| compound | symmetry | case | observed | functional | remark | result |
|---|---|---|---|---|---|---|
| Rb4GaI5 | I4 | - | - | HSE | - | theoretical band gap 4.10 eV |
| Bi2Sb4Se9 | P-1 | - | - | TM | doubtful: it includes the strain energy of another functional's geometry | energy of formation -0.32 eV per atom |
| CaLa2O2 | - | (101) film, about 12 Å thick (on the ordered crystal's own axes), with Nd for the outermost La | - | GGA-PBEsol | - | net moment 0.56 μB per atom |
| monoclinic NiWO4 | - | C_O (next to 2 Ni and 1 W), 1 in every 16 substituted | - | GAM | not the ground state | net spin moment of the cell 7.94 μB; largest spin moment on one atom 1.544 μB |
| YCoSb2 | P4/nmm | H_i^{×}, supercell of 32 atoms | - | PBEsol+DMFT | - | largest lasting moment of a d shell in the paramagnet 0.554 μB; largest instantaneous moment of a d shell 1.433 μB |
| PdAuIn2 (110) | Fm-3m | d_slab = 11.7 Å | - | TM | doubtful | density of states within about 0.2 eV of the Fermi level 0.315 states/eV per atom |
| ordered Sn0.25Si0.75 | P-4m2 | V_Si^{×} (site 3 of 5), supercell of 24 atoms | - | r²SCAN | - | mean outward shift of the defect site's first shell of neighbours -0.327 Å; largest shift of a host atom 1.105 Å |
| Heusler MnCo2Ge | - | Cu_Mn, 1 in every 8 substituted | - | r²SCAN | - | lattice constant a 5.696 Å; mean distance from the doped site to its 8 nearest neighbours 2.424 Å; change in volume per atom 0.552 % |
| Sc2Se3 | - | sheet | - | r²SCAN | - | lattice constant a 3.878 Å; height between the outermost atoms 6.219 Å |
| KBiS2 (10-10) | P-3m1 | d_slab = 10.5 Å | - | GGA-PBEsol | - | surface energy 0.34 J/m² |
| CoCrP2 (110) | Pmc21 | d_slab = 8.2 Å | - | v2-sregTM | - | net moment 0.53 μB per atom |
| HfPd2Si2 | I4/mmm | Si_Pd^{×}, relative to the pure elements, supercell of 25 atoms | - | r²SCAN | - | defect formation energy 1.83 eV |
| BeZnGe2As4 | I-42m | Se_As, 1 in every 16 substituted | - | SevenNet-l3i5 (machine-learned potential) | - | substitution energy -0.47 eV |
| LiPrO2 | P21/c | - | - | GGA-PBEsol | - | volume 11.9 Å³ per atom |
| Y3Zn2Ga4 | C2/m | Ta_Y (site 2 of 2), 1 in every 9 substituted | - | r²SCAN | - | lattice constant a 10.44 Å; lattice constant b 4.303 Å; lattice constant c 8.279 Å; mean distance from the doped site to its 12 nearest neighbours 2.960 Å; change in volume per atom -3.663 % |
| BaSr8Ca4 (100) | I4/m | d_slab = 22.1 Å | - | r2SCAN+SOC | - | density of states within about 0.2 eV of the Fermi level 1.278 states/eV per atom |
| MgAgInSe3 | Cm | - | - | PET-OMat-S+D3(BJ) (machine-learned potential) | without LO-TO splitting | top optical phonon 298 cm⁻¹ |
| Sc3IrGa3 | C2/m | - | - | GGA-PBEsol | - | density of states within about 0.4 eV of the Fermi level 0.708 states/eV per atom |
| Al2PAs | P-6m2 | - | - | GGA-PBEsol | - | energy of formation -0.33 eV per atom |
| ICl | Cm | - | - | HISS | - | theoretical widest gap near the Fermi level 3.620 eV; theoretical gap between filled and empty levels 3.620 eV |
| SnGe2Se2Te | Cmc21 | - | - | GGA-PBEsol | - | transverse speed of sound in a polycrystal 1.857 km/s; elastic Debye temperature 206.2 K |
| Ti4NiGaN2 (11-20) | P-6m2 | d_slab = 7.4 Å | - | LDA | - | density of states within about 0.2 eV of the Fermi level 0.721 states/eV per atom |
| ZrW2MoN2 | P4mm | (110) surface, 4.3 Å film | - | r²SCAN | doubtful | density of states within about 0.2 eV of the Fermi level 0.883 states/eV per atom |
| Ni6SbTe2 | I4mm | (100) surface, 7.5 Å film | - | HSE | - | density of states within about 0.2 eV of the Fermi level 0.484 states/eV per atom |
| GdOs2Si2 | I4/mmm | Mo_Os, 1 in every 10 substituted | - | PBEsol+U | - | density of states within about 0.4 eV of the Fermi level 0.597 states/eV per atom; spin polarisation near the Fermi level -3.04 %; net spin moment of the cell 35.74 μB; largest spin moment on one atom 6.909 μB |
| As2Se3 | P-3m1 | two-dimensional crystal, N = 2 layers | - | rVV10 | - | hole mass (harmonic mean over directions) 0.342 m_e |
| La4Ti2N4TeS3 | Amm2 | - | - | r²SCAN | - | hole mass (harmonic mean over directions) 0.464 m_e; energy of mixing from La2TiN2S2 and La2TiN2Te2 in the I4/mmm structure 32.34 meV/atom |
| Cs2Ni3S4 | Fmmm | - | - | DD-RSH-CAM | - | theoretical band gap 3.96 eV |
| SrSnGe | P3m1 | Bi_Sn, 1 in every 9 substituted | - | AM05 | doubtful | substitution energy 0.37 eV |
| VW2Cr3 (110) | P4/mmm | d_slab = 6.3 Å | - | MACE-MPA-0 (machine-learned potential) | - | surface energy 2.91 J/m² |
| LuAl3C3 | P63/mmc | neutral Al vacancy (3-fold site), 56-atom cell | - | optB88-vdW | doubtful: the moment doesn't fit the electron count, so bands are partly filled on this k-mesh | net spin moment of the cell 1.979 μB; largest spin moment on one atom 0.272 μB |
| rock salt PuP | - | - | saturation moment per atom 0.385 μB (NaCl type, extrapolated to 0 K) | optB88-vdW | - | net moment 2.44 μB per atom |